DFT results

formula & symmetry & functional & remark & highest Γ-point phonon frequency [cm^-1] \\
\hline
Ta2W3IrAl2 & P4mm & MACE-MPA-0 (machine-learned potential) & without LO-TO splitting & 283 \\
CaZrO3 & R3c & PET-OMAD-S (machine-learned potential) & without LO-TO splitting & 747 \\